Simulation summary

crystal  symmetry  system  functional  result
rhombohedral bismuth ferrite  No. 161  +1.5% biaxial strain in the (0001) plane  r²SCAN  m_e* 4.01 m₀
indium monoselenide (InSe)  -  two-dimensional structure, +2.4% biaxial strain in its plane  HSE  computed energy gap 1.79 eV